Calculated properties

## SnBiSbTe4 (space group R3m), 2D slab, layer number N = 1
rev-vdW-DF2 results
valence band maximum below the vacuum level: 5.2 eV

## tetragonal HfO2, (1 0 0) slab, 3.6 Å slab
PBEsol results
valence band maximum below the vacuum level: 6.1 eV

## Sc2SeTe2, sheet
LAK results
remark: doubtful
valence band maximum below the vacuum level: 5.6 eV

## MgHgZnTe3 (space group P3m1), (11-20) slab, 9.0 Å slab
PBEsol results
valence band maximum below the vacuum level: 5.3 eV

## SnGeSb4Se4Te4 (space group Cm), sheet, 1 layer
LDA results
remark: doubtful
valence band maximum below the vacuum level: 5.1 eV

## ordered Cd0.5Zn0.5Se (space group Cm), (0 1 0) slab, 4.1 Å slab
LDA results
valence band maximum below the vacuum level: 6.1 eV

## Zn2SSe (space group R3m), (11-20) surface, 4.0 Å film
HSE06 results
valence band maximum below the vacuum level: 6.7 eV

## Ga3PAsSb (space group Imm2), (100) surface, 6.0 Å film
PBE results
valence band maximum below the vacuum level: 4.7 eV